Simulation summary

amorphous SiO2 with 1.4 free OH groups per nm², one impact of a neutral 25 eV Ar atom, incident along the normal, aimed at a point 0.1 Å from the middle of the widest gap between the top atoms, on a line that passes 0.78 Å from O 3.4 Å below the top and 1.48 Å from Si 3.7 Å below the top, slab at 0 K, at the moment of the greatest force on the projectile; r2SCAN molecular dynamics (remark: the total energy wasn't well conserved; one trajectory, not a mean; a learned potential made the glass); kinetic energy of the projectile 13.55 eV
clean (0001) facet of Ru, HfCl4 adsorbed on a full inhibitor layer of isopropanol (bound by iPrOH → C3H7O* + ½ H2; 3.8 per nm²), less one molecule per cell,, at a gas pressure of 10 Pa, in a 1.57 nm² simulation cell; transition-state theory on r2SCAN+rVV10 (remark: not checked against measurements; the inhibitors move aside, over an unknown barrier; with estimated vibrations); base-10 logarithm of the equilibrium fractional coverage of the intact adsorbate at 250 °C, without reactions 0.0